DFT results

BaCuAs [P6$_3$/mmc], neutral vacancy on the As sublattice (VAs), supercell size: 24 atoms by rMS-RPBEl → density of states within about 0.4 eV of the Fermi energy 0.390 states/eV per atom
MgHfPt$_{14}$ [P4/mmm], neutral B interstitial defect (B$_{i}$), supercell size: 32 atoms by DFT (PBEsol) → density of states within about 0.4 eV of the Fermi energy 0.974 states/eV per atom